Calculated properties

PBEsol on rescaled r²SCAN geometries predicts that Cl bound to the C vacancy in Ta₂AlC in P6₃/mmc (Cl next to 6 Ta and 6 C, including the vacancy's formation, Cl taken from Cl2 gas, removed C referred to the pure element) (remark: not checked against measurements; a site further from the vacancy may bind it more) has an E_sol (no ZPE) of 4.99 eV and an energy of solution corrected for zero-point vibrations using r2SCAN frequencies of 5.03 eV.
optB86b-vdW on r²SCAN geometries predicts that a Sb atom occupying an Al lattice site in copper dialuminide in I4/mcm (rich limits set by the pure elements or spontaneous vacancies, ignoring other compounds) (remark: not checked against measurements) has a heat of solution of bulk antimony at the Cu-rich limit of 0.48 eV and a heat of solution of bulk antimony at the Al-rich limit of 0.73 eV.
RPBE on r²SCAN geometries gives a Pd atom occupying a Si lattice site in niobium disilicide in P6₂22 (remark: not checked against measurements) a heat of solution of palladium (references: bulk Pd and bulk Si) of 1.01 eV.
PBEsol on r²SCAN geometries gives an interstitial Cr atom in amorphous hydrogenated silicon carbonitride, a-SiCN:H, containing 39 at.% H (charge +1, Fermi level at mid-gap, mean over cells' lowest sites) (remark: not checked against measurements; the glass is a bond-switching model) a solution energy relative to bulk Cr of 3.00 eV and an E_sol (ref. free Cr atom) of -1.74 eV.
DD-PBE0 on r²SCAN geometries predicts that a single interstitial Co atom in a-Sc₂O₃ (charge -1, Fermi level at mid-gap, mean over cells' lowest sites) (remark: not checked against measurements; a learned potential made the glass; an electronic state is unsure) has an E_sol (ref. free Co atom) of 0.84 eV.
r²SCAN predicts that a Fe atom occupying a Ni lattice site in dinickel silicide in Pnma (the lowest of the inequivalent sites) (remark: not checked against measurements) has a heat of solution of iron (references: bulk Fe and bulk Ni) of 0.64 eV.
PBE0-D3(BJ) on r²SCAN+rVV10 geometries gives one N2 molecule in MgAl₂O₄ in non-crystalline form (at one cell's lowest site, centred 1.59 Å from the nearest atom of the undisturbed glass, closest contact N to Mg 2.27 Å) (remark: not checked against measurements; a learned potential made the glass; bonds of the glass change) a solution energy E_sol (gas-phase reference, negative = bound) of 1.02 eV.
optB86b-vdW on r²SCAN geometries predicts that Ru on Mo's site in Mo3Al in Pm-3n (remark: not checked against measurements) has a heat of solution of ruthenium (references: bulk Ru and bulk Mo) of 0.16 eV.
PBEsol on rescaled r²SCAN geometries gives vacancy-trapped boron in tungsten in Pm-3n (the lowest of the inequivalent W sites, B next to 8 W, including the vacancy's formation, B taken from α-rhombohedral B) (remark: not checked against measurements) an E_sol (no ZPE) of 2.35 eV.
PBEsol on rescaled r²SCAN geometries predicts that F trapped at a vacancy of Mo in MoSi2 in I4/mmm (F next to 1 Si, including the vacancy's formation, F taken from HF with release of H2, removed Mo referred to the pure element) (remark: not checked against measurements; vacancy energies converge slowly with the cell's size in this crystal) has an E_sol (no ZPE) of 4.92 eV and an energy of solution corrected for zero-point vibrations using r2SCAN frequencies of 4.87 eV.
RPBE on r²SCAN geometries predicts that a Bi atom occupying a Ta lattice site in TiTaN₂ in I4₁/amd (an ordered alloy) (remark: not checked against measurements) has a heat of solution of bismuth (references: bulk Bi and bulk Ta) of 6.72 eV.
RPBE on rescaled r²SCAN geometries predicts that interstitial N in RuTi in Pm-3m (most stable site, N next to 2 Ru and 4 Ti, N taken from N2 gas) (remark: not checked against measurements) has an E_sol (no ZPE) of 0.19 eV and an energy of solution corrected for zero-point vibrations using r2SCAN frequencies of 0.22 eV.
r²SCAN predicts that a Ta atom occupying a Ti lattice site in Ti₂AlN in P6₃/mmc (remark: not checked against measurements) has a heat of solution of tantalum (references: bulk Ta and bulk Ti) of 0.94 eV.
PBEsol on r²SCAN geometries gives a single interstitial Co atom in a-ZrO₂ (charge +3, Fermi level at mid-gap, mean over cells' lowest sites) (remark: not checked against measurements; a learned potential made the glass) a solution energy relative to bulk Co of 1.38 eV and an E_sol (ref. free Co atom) of -4.44 eV.
optB86b-vdW on r²SCAN geometries gives a La atom occupying a Ni lattice site in nickel disilicide in Fm-3m (rich limits set by the pure elements or spontaneous vacancies, ignoring other compounds) (remark: not checked against measurements) a heat of solution of bulk lanthanum at the Ni-rich limit of 5.18 eV and a heat of solution of bulk lanthanum at the Si-rich limit of 4.20 eV.
optB86b-vdW on r²SCAN geometries predicts that Ge on Zr's site in Zr in P63/mmc (remark: not checked against measurements) has a solution energy of Ge relative to bulk Ge of -1.18 eV.
r²SCAN predicts that a Cr atom occupying a Ta lattice site in tantalum hemicarbide in P-3m1 (remark: not checked against measurements) has a heat of solution of chromium (references: bulk Cr and bulk Ta) of 1.67 eV.
optB86b-vdW on r²SCAN geometries gives the Ir interstitial in hafnium in P6₃/mmc (remark: not checked against measurements) a solution energy of Ir relative to bulk Ir of 1.10 eV.
optB86b-vdW on r²SCAN geometries predicts that Pd on Al's site in OsAl in Pm-3m (rich limits set by the pure elements or spontaneous vacancies, ignoring other compounds) (remark: not checked against measurements) has a heat of solution of bulk palladium at the Os-rich limit of 1.28 eV and a heat of solution of bulk palladium at the Al-rich limit of 2.02 eV.
optB86b-vdW on r²SCAN geometries gives a Pd atom occupying a Nb lattice site in niobium carbide in Fm-3m (rich limits set by the pure elements or spontaneous vacancies, ignoring other compounds) (remark: not checked against measurements) a heat of solution of bulk palladium at the Nb-rich limit of 3.40 eV and a heat of solution of bulk palladium at the C-rich limit of 3.27 eV.
RPBE on r²SCAN geometries gives Sb on Rh's site in Rh in Fm-3m (remark: not checked against measurements) a solution energy of Sb relative to bulk Sb of -0.45 eV.
r²SCAN gives a La atom occupying a Si lattice site in titanium disilicide in Cmcm (the lowest of the inequivalent sites, rich limits set by the pure elements or spontaneous vacancies, ignoring other compounds) (remark: not checked against measurements) a heat of solution of bulk lanthanum at the Ti-rich limit of 3.30 eV and a heat of solution of bulk lanthanum at the Si-rich limit of 4.00 eV.
PBEsol on r²SCAN geometries predicts that a Hf atom occupying a Pt lattice site in platinum dialuminide in Fm-3m (rich limits set by the pure elements or spontaneous vacancies, ignoring other compounds) (remark: not checked against measurements) has a heat of solution of bulk hafnium at the Pt-rich limit of 4.62 eV and a heat of solution of bulk hafnium at the Al-rich limit of 2.03 eV.
RPBE on r²SCAN geometries gives a Ca atom occupying a Ti lattice site in pentatitanium trisilicide in P6₃/mcm (the lowest of the inequivalent sites, rich limits set by the pure elements or spontaneous vacancies, ignoring other compounds) (remark: not checked against measurements) a heat of solution of bulk calcium at the Ti-rich limit of 1.98 eV and a heat of solution of bulk calcium at the Si-rich limit of 0.78 eV.
optB86b-vdW on r²SCAN geometries gives a Bi atom occupying an Al lattice site in niobium trialuminide in I4/mmm (the lowest of the inequivalent sites, rich limits set by the pure elements or spontaneous vacancies, ignoring other compounds) (remark: not checked against measurements) a heat of solution of bulk bismuth at the Nb-rich limit of 1.75 eV and a heat of solution of bulk bismuth at the Al-rich limit of 2.31 eV.
RPBE on r²SCAN geometries predicts that a Ta atom occupying a Zr lattice site in zirconium disilicide in Cmcm (remark: not checked against measurements) has a heat of solution of tantalum (references: bulk Ta and bulk Zr) of 1.27 eV.
RPBE on rescaled r²SCAN geometries predicts that Br bound to the Si vacancy in cobalt monosilicide in P2₁3 (Br next to 7 Co and 6 Si, including the vacancy's formation, Br taken from Br2 gas, removed Si referred to the pure element) (remark: not checked against measurements) has an E_sol (no ZPE) of 5.36 eV and an energy of solution corrected for zero-point vibrations using r2SCAN frequencies of 5.39 eV.
RPBE on rescaled r²SCAN geometries gives I bound to the Ta vacancy in tantalum nitride in P-6m2 (I next to 6 N and 8 Ta, including the vacancy's formation, I taken from HI with release of H2, removed Ta referred to the pure element) (remark: not checked against measurements) an E_sol (no ZPE) of 8.70 eV and an energy of solution corrected for zero-point vibrations using r2SCAN frequencies of 8.72 eV.
optB86b-vdW on r²SCAN geometries predicts that an Ir atom occupying a Mo lattice site in molybdenum phosphide in P-6m2 (remark: not checked against measurements) has a heat of solution of iridium (references: bulk Ir and bulk Mo) of 1.75 eV.
r²SCAN+rVV10 on r²SCAN geometries gives a single interstitial Ni atom in a-La₂Si₂O₇ (charge +2, Fermi level at mid-gap, mean over cells' lowest sites) (remark: not checked against measurements; a learned potential made the glass; the glass settled further in some cells) a solution energy relative to bulk Ni of 1.01 eV and an E_sol (ref. free Ni atom) of -3.84 eV.
r²SCAN+rVV10 on r²SCAN geometries gives an extra Ni atom in borosilicate glass with four B to 15 Si (charge 0, mean over cells' lowest sites) (remark: not checked against measurements; the glass is a bond-switching model) a solution energy relative to bulk Ni of 3.21 eV and an E_sol (ref. free Ni atom) of -1.63 eV.
r²SCAN gives a Sn atom occupying a Si lattice site in trimolybdenum silicide in Pm-3n (remark: not checked against measurements) a heat of solution of tin (references: bulk Sn and bulk Si) of 1.74 eV.